DFT results

| compound | space group | system | theory | remark | ΔE_sub [eV] |
|---|---|---|---|---|---|
| LT-TiPtGe | - | zirconium-for-platinum substitution, 1 in 8 | DFT-PBEsol | - | 5.72 |
| monoclinic CaGa4O7 | C2/c, No. 15 | carbon-for-gallium substitution (site 2 of 2), 1 in 8 | DFT-r2SCAN | - | 4.56 |
| rhombohedral AgInSe2 | R-3m, No. 166 | tantalum-for-silver substitution, 1 in 13 | MS-B86bl | doubtful: it includes the strain energy of another functional's geometry | -0.48 |
| orthorhombic Au4Hf2ZrSn4 | Fmm2, No. 42 | bismuth-for-tin substitution (site 1 of 2), 1 in 12 | DFT-HSE06 | doubtful: it includes the strain energy of another functional's geometry | 1.01 |
| melilite Sr2CoGe2O7 | - | gallium-for-cobalt substitution, 1 in 4 | DFT-HSE06 | doubtful: it includes the strain energy of another functional's geometry | 1.29 |
| orthorhombic Ca2PtAu | Amm2, No. 38 | zirconium-for-calcium substitution (next to 4 Au and 3 Pt), 1 in 12 | DFT-r2SCAN | doubtful | 0.59 |
| tetragonal RuAl3 | P4_2/mnm, No. 136 | boron-for-aluminum substitution (9-fold site), 1 in 24 | MS2 | doubtful: it includes the strain energy of another functional's geometry | 2.30 |
| Ag2CdGeS4 | Pna21 | Ga substituting for Cd, 1 in 4 | DFT-PBEsol | - | 0.64 |
| monoclinic ordered Zr0.5Ti0.5Se2 | P2/m, No. 10 | platinum-for-titanium substitution, 1 in 4 | r²SCAN+rVV10 | - | 3.19 |
| monoclinic Ti2CoAl | Cm, No. 8 | vanadium-for-titanium substitution (3-fold site), 1 in 18 | MS-PBEl | doubtful: it includes the strain energy of another functional's geometry | 0.10 |
| tetragonal AgCu2I4 | P-42m, No. 111 | cadmium-for-copper substitution, 1 in 8 | r²SCAN+D3(BJ)-ATM | - | -1.42 |
| hexagonal Nb3AsTe3 | P6_3/m, No. 176 | iodine-for-tellurium substitution, 1 in 18 | DFT-r2SCAN | - | 0.44 |